ωB97M-V//ωB97X-D3(BJ) predicts that the gas-phase reaction CH3C(O)OH + Si(OH)(OSiH3)3 → H2O + Si(OSiH3)3(OC(O)(CH3)) (second reactant: a molecular model of a lone silanol; surface modeled: silica) has an Eckart tunneling coefficient of the highest-lying transition state at 100 °C of 1, an Eckart tunneling coefficient of the highest-lying transition state at 200 °C of 1, an Eckart tunneling coefficient of the highest-lying transition state at 300 °C of 1 and an Eckart tunneling coefficient of the highest-lying transition state at 400 °C of 1. HSE gives polar orthorhombic (Pca21) Hf0.5Zr0.5O2 with W on 12.5% of the cation sites and compensating vacancies on 6.25% of the cation sites (stress-free, one quasi-random Zr14Hf12W4O64 cell) (remark: not checked against measurements; the polar phase is strongly distorted) a computed band gap (counting any defect levels) of 4.09 eV. r2SCAN+rVV10 gives one Mg atom on free-standing graphene with a divacancy whose 4 rim atoms are replaced by O (remark: this method missed its lab check; the top is a crossing of two electronic states; may not be converged) a relative energy of the permeation transition state (reference: isolated atom) of -0.68 eV, an E$_{TS}$ for penetration vs. bulk Mg of 1.13 eV and an energy of the penetration transition state referenced to the adatom on the pristine sheet of -0.54 eV. HSE gives a F–Ge defect pair (F$_\text{i}$–Ge$_\text{In}$) in bixbyite In$_2$O$_3$ (space group Ia-3) (charge +1, spin 1/2, on the In site with 6 O at a mean 2.18 Å, about C1 symmetry, nucleus: O with 1 Ge at 1.89 Å and 2 In at 2.29 to 2.37 Å, with the most spin) (remark: a lower, rearranged state exists) a ¹⁷O HFC principal value A$_{ii}$ (lowest in magnitude) of 72.5 MHz, a principal component of A(¹⁷O) with the second-largest magnitude of 73.2 MHz, a ¹⁷O principal hyperfine coupling constant (largest in magnitude) of -301 MHz and a core correction A$_{1c}$ to the ¹⁷O Fermi-contact hyperfine coupling of 108 MHz. CCSD(T)//ωB97X-D3(BJ) predicts that gas-phase dissociative attachment (e + CF$_3$SO$_3$H → OH⁻ + CF$_3$SO$_2$) (parent molecule: trifluoromethanesulfonic acid) (remark: not checked against measurements) has a thermochemical threshold at 0 K of 2.01 eV. r2SCAN with semicore states predicts that an O atom (bonded to 3 Ga at 1.88 to 1.90 Å) (the 2nd highest in coupling of 3 such) in Ga$_2$O$_3$ in the amorphous state (undefected host, quenched structure no. 1) (remark: such values missed their lab check; a learned potential made the glass) has a ¹⁷O quadrupole coupling C_Q (eQV_zz/h) of 5.99 MHz. r2SCAN ΔSCF on r2SCAN+rVV10 geometries gives a C atom (bonded to 2 H and 2 C) of intact adsorbed Si(nPr)Cl3 on bare Ru(0001) surface (areal coverage of 0.99 per square nanometer) (remark: not checked against measurements; at best metastable, as a reacted form is lower) a core-level C 1s binding-energy shift (relative to C bonded to 2 H and 2 C in gaseous Si(nPr)Cl3, after adding the adsorbate-free surface's work function) of -0.93 eV, an initial-state part of the C 1s shift (relative to C bonded to 2 H and 2 C in gaseous Si(nPr)Cl3, after adding the adsorbate-free surface's work function) of 0.98 eV and a final-state (screening) part of the C 1s shift (relative to C bonded to 2 H and 2 C in gaseous Si(nPr)Cl3, after adding the adsorbate-free surface's work function) of -1.91 eV. RPBE gives L12 TaIr$_3$ (space group Pm-3m) (remark: not checked against measurements) a spin-summed Fermi surface area of 22.5 Å⁻², an average Fermi velocity of 7.40 ×10⁵ m/s and a N(E$_F$) of 0.317 states/(eV atom). HSE06 ΔSCF on r2SCAN+rVV10 geometries predicts that an As atom (in AsH2; bonded to 2 H, and to Si of the surface) of reacted AsH3 (split into AsH2 (on Si) and H (on Si)) on Si(100)-p(2×2) (clean, buckled dimers) (areal coverage of 0.85 per square nanometer) (remark: not checked against measurements; other products may be lower) has a XPS chemical shift of As 3d5/2 vs. As bonded to 3 H in AsH$_3$(g) of -2.53 eV. ωB97X-D3(BJ) gives gaseous CF3CF2CH3⁻ (doublet, much stretched, anion of: 1,1,1,2,2-pentafluoropropane) (remark: the ion is at best metastable) a d$_{min}$(C–H) of 1.090 Å, a shortest C-C distance of 1.469 Å and a d$_{min}$(C–F) of 1.345 Å. HSE06 on r2SCAN geometries gives the recoil ejection of CH3 from the surface of amorphous SiO2 with 2.1 OSiMe3 and 2.1 OH per nm² (whole CH$_3$ group kicked along the outward surface normal, 1 C–Si bond to the surface, group's C atom 0.92 Å below the topmost atom, 1.45 nm² cell, 0 K) (remark: not checked against measurements; a learned potential made the glass) an energy cost of removing a neutral CH$_3$ group with both fragment and surface held rigid of 4.38 eV. ωB97M-V//ωB97X-D3(BJ) gives the gas-phase ion-pair formation e⁻ + SiCl3(NHtBu) → SiCl2(NHtBu)⁺ + Cl⁻ + e⁻ (remark: not checked against measurements) a thermochemical threshold at 0 K of 7.79 eV.